r2SCAN+rVV10 predicts that calcium bisulfide in P-3m1 has a CBM effective mass of 0.66 mₑ.